Computed values

When orthorhombic Ni2MoTa3B4 (Pmm2) is calculated with r²SCAN, the enthalpy of formation is -0.69 eV/atom. When a two-layer ScOBr slab is calculated with r²SCAN+rVV10, the work of adhesion (Wad) is 0.216 J m-2, the ks is 14.8 GPa/nm and the vertical gap between the layers' outermost atomic centres is 2.87 Å.